Simulation summary

Compound; Space group; System; Method; Remark; Result
Al₂ScN₃; No. 156; -; revPBE; -; "mean high-frequency relative permittivity 5.427; zero-frequency electronic refractive index (directional average) 2.329; birefringence n∥ − n⊥ relative to the optic axis -0.016"
ordered Si₀.₇₅Ge₀.₂₅O₂; No. 47; +0.5% uniaxial strain along [100]; PBEsol; -; calculated Eg 3.84 eV
Li₂TaNbO₆; No. 148; +3% biaxial strain in the (0001) plane, other dimensions held; MACE-MPA-0 (machine-learned potential); -; "strain energy per atom 18.27 meV/atom; half-trace of the in-plane stress tensor (compression negative) 8.148 GPa"
As2Si3O9; P63/m; -; MACE-MPA-0+D3(BJ) (machine-learned potential); -; "elastic stiffness c44 20.01 GPa; Voigt-Reuss-Hill Poisson ratio ν_VRH 0.185"
MgInAlO₄; No. 160; -; PBE; -; E_f -2.37 eV/atom
hcp yttrium; -; -; PW91; -; "density of states within about 0.2 eV of the Fermi energy 1.929 states/eV per atom; ⟨vF⟩ 2.893 10⁵ m/s"
wolframite nickel tungstate; -; +1.2% uniaxial strain along [100]; BLYP; -; net magnetization 0.33 μ_B/atom
NbMo₂; No. 164; -; PBEsol+SOC; doubtful; ⟨vF⟩ 7.290 10⁵ m/s